Calculated properties

Q: What does rev-vdW-DF2 give for CH3CNCH2 adsorbed on Ni-terminated δ-Ni2Si(100) (axes b < a < c)?
A: The closest C(ads)–Ni(surf) contact is 1.89 Å, the closest N(ads)–Ni(surf) contact is 1.89 Å, the r_max(C–H), adsorbate-internal bonds is 1.10 Å, the r_max(C–N), adsorbate-internal bonds is 1.36 Å and the intramolecular C–C bond length of the adsorbed species is 1.50 Å.

Q: What does rev-vdW-DF2 give for CH2COH adsorbed on Ni(111)?
A: The closest C(ads)–Ni(surf) contact is 1.87 Å, the closest H(ads)–Ni(surf) contact is 1.77 Å, the r_max(C–H), adsorbate-internal bonds is 1.15 Å, the intramolecular C–C bond length of the adsorbed species is 1.44 Å, the C–O bond length in the adsorbate is 1.35 Å and the O–H bond length in the adsorbate is 0.98 Å.

Task: estimate the rev-vdW-DF2 result for CH3N(CH3)CH2C(CH3)O adsorbed on NiAl(110) exposing both Al and Ni atoms.
Answer: closest C(ads)–Ni(surf) contact 1.97 Å, closest O(ads)–Al(surf) contact 1.94 Å, closest N(ads)–Al(surf) contact 2.18 Å, max. C-C bond length (adsorbate) 1.53 Å, C–O bond length in the adsorbate 1.49 Å and r_max(C–N), adsorbate-internal bonds 1.50 Å